First-principles data

LAK ΔSCF on r2SCAN geometries gives an In atom (with a share of the trapped electrons; neighbours O at 2.14, 2.31 and 2.35 Å; nearest metal Zn at 2.77 Å; 2.56 Å from the defect) at interstitial H (charge -1; as a hydroxyl; nearest metals Ga at 2.4 Å, In at 2.6 Å, Ga at 2.7 Å, Ga at 2.9 Å and Zn at 3.1 Å) in amorphous InGaZnO4 (cooled at 3 K/ps) (remark: not checked against measurements; a learned potential made the glass; metals trap two of the electrons, and in HSE06 such forms are almost never as stable as charge +1; without the cell's charged background, about 0.2 eV higher per unit of positive charge) an In 3d binding energy relative to the average for indium in the defect-free film of -0.12 eV.